[PBEsol] GeBi2SeTe3, nanosheet, bilayer, 180° twist, Te on top of Bi (remark: doubtful): workfunction = 4.21 eV
[PBE] trigonal Al2B2N2AsP (P3m1), superlattice period 3 + 3: enthalpy of formation = -0.63 eV atom⁻¹
[r2SCAN] rhombohedral CoRuO3 (R3c) (remark: not the ground state; doubtful: it includes the strain energy of another functional's geometry): enthalpy of formation = -1.10 eV atom⁻¹
[PET-OMat-S (machine-learned potential)] cubic ThBi3 (Pm-3m): polycrystalline shear modulus in the Voigt-Reuss-Hill approximation = 15.03 GPa, polycrystalline Young's modulus (Hill) = 41.57 GPa, elastic modulus C11 = 69.05 GPa, elastic modulus C12 = 53.96 GPa, elastic modulus C44 = 23.79 GPa, max. Γ phonon freq. (computed cell) = 92.00 cm-1
[WC] tetragonal KNaAu2 (P4/mmm): calculated band gap = 0.00 eV
[rev-vdW-DF2] SnPtSe4 (C2/m): enthalpy of formation = -0.36 eV atom⁻¹
[PBE] WSSe, nanosheet, bilayer, parallel stacking, Se over W (remark: doubtful): conduction band minimum below the vacuum level = 4.71 eV
[LDA] MoSeTe, nanosheet, bilayer, parallel stacking, Te over Se: calculated band gap = 0.79 eV
[MACE-MPA-0 (machine-learned potential)] orthorhombic PdPtNi2Zn4 (Pmmm), superlattice period 1 + 1: polycrystalline shear modulus in the Voigt-Reuss-Hill approximation = 46.16 GPa, polycrystalline Young's modulus (Hill) = 124.9 GPa
[PET-OMat-S+D3(BJ) (machine-learned potential)] tetragonal SrCaH4 (P4/mmm), superlattice period 1 + 1: polycrystalline shear modulus in the Voigt-Reuss-Hill approximation = 32.64 GPa, polycrystalline Young's modulus (Hill) = 76.98 GPa, polycrystalline Poisson's ratio ν (Hill average) = 0.179, isotropic aggregate V_P = 5.775 km s⁻¹, aggregate shear-wave velocity V_S = 3.610 km s⁻¹, Θ_D (elastic) = 484.9 K
[LDA] molybdenum(IV) telluride (MoTe2), nanosheet, 180°-twisted bilayer, Te-on-Te stacking: VBM depth below vacuum = 5.10 eV
[r2SCAN] InAlN2 (P3m1) (remark: doubtful: it includes the strain energy of another functional's geometry): enthalpy of formation = -0.73 eV atom⁻¹
[PET-OMat-S+D3(BJ) (machine-learned potential)] Bi2Te3, sheet, two layers, parallel, Te over a deeper Te: adhesion energy between the two layers = 0.385 J m-2
[r2SCAN] SrCaScReO6 (F-43m), 1 + 1 superlattice (remark: doubtful): degree of spin polarisation around E_F = 87.83 %, largest on-site spin moment = 1.558 μ_B
[PET-MAD-S 1.6 (machine-learned potential)] monoclinic Ba2Cd2BiAsF2 (P21/m), superlattice period 2 + 2: enthalpy of formation = -2.03 eV atom⁻¹
[rev-vdW-DF2] Bi2SeTe2, nanosheet, bilayer, parallel stacking, Te over Se (remark: doubtful): conduction band minimum below the vacuum level = 5.42 eV
[PBEsol] monoclinic TaVNb2C2N2 (Pm), superlattice period 2 + 2: DOS within ~0.4 eV of E_F = 0.558 states/eV per atom
[r2SCAN] tetragonal Rb2Li2SeS (P4mm), superlattice period 1 + 1: V/N = 25.0 Å³ per atom
[LDA] Ge2SbScSe5, nanosheet, untwisted bilayer, Se over a subsurface Se site of the other layer (remark: doubtful): workfunction = 4.00 eV
[LDA] orthorhombic SiGeO4 (Pmma), superlattice period 2 + 2: V/N = 18.5 Å³ per atom
[PET-MAD-S 1.6 (machine-learned potential)] orthorhombic ZnCdTi2C2Se2 (Pmm2), superlattice period 1 + 1: enthalpy of formation = -0.30 eV atom⁻¹
[MACE-MPA-0 (machine-learned potential)] monoclinic Pb2STe (Pm): enthalpy of formation = -0.44 eV atom⁻¹
[PBEsol+D3] BiSbSe3, sheet, two layers, parallel, Se over a deeper Se (remark: doubtful): conduction band minimum below the vacuum level = 5.14 eV
[MS2] SbGaSe2Te, nanosheet (remark: doubtful): VBM depth below vacuum = 4.48 eV
[vdW-DF2] cobaltous bromide (CoBr2), nanosheet, bilayer, parallel stacking, Br over Co: largest on-site spin moment = 2.504 μ_B, adhesion energy between the two layers = 0.272 J m-2
[SevenNet-l3i5+D3(BJ) (machine-learned potential)] Zr2SSe3 (P3m1): enthalpy of formation = -1.39 eV atom⁻¹
[PBEsol] trigonal AlGaN2 (P3m1), superlattice period 3 + 3: low-frequency dielectric constant = 9.5
[PBE] rhombohedral In2AlGaO6 (R3): enthalpy of formation = -1.94 eV atom⁻¹
[WC] orthorhombic ZrNbCN (Pmm2), superlattice period 4 + 4: DOS within ~0.4 eV of E_F = 0.383 states/eV per atom
[LDA] orthorhombic NbVO4 (Pmn21), superlattice period 2 + 2: net magnetization = 0.29 μ_B/atom
[HSE06] tungsten(IV) sulfide (WS2), nanosheet: calculated band gap = 2.41 eV
[PET-OMAD-S (machine-learned potential)] monoclinic Al3Ga3Sb2As4 (Pm), superlattice period 1 + 1: V/N = 24.8 Å³ per atom